adsorbate-free Ni(111), surface Ni atom (bonded to 9 Ni, and to Ti of the adsorbate; level with the adsorbate-free surface's top heavy atom; one of 2 alike) beside the adsorbed product of the step Ti(NMe2)4 → Ti(NMe2)3* + NMe2*, adsorbed at a surface density of 1.20 × 10¹⁴ per cm²; PBEsol ΔSCF on r²SCAN+rVV10 geometries (remark: its lab check passed, but had no case like this; the product may have lower forms; about the mean of a spin-split line); Ni 2p3/2 BE shift from the substrate signal: -0.28 eV
bare (010) surface of NiSi (space group Pnma, b < a and b < c), surface Ni atom (bonded to 4 Si, and to N of the adsorbate; 0.4 Å above the adsorbate-free surface's top heavy atom) beside intact adsorbed Hf(NEtMe)4, adsorbed at a surface density of 0.44 × 10¹⁴ per cm²; RPBE ΔSCF on r²SCAN+rVV10 geometries (remark: its lab check passed, but had no case like this; the thin slab distorts; the surface is metastable, as it has a lower form); Ni 2p3/2 BE shift from the substrate signal: -0.62 eV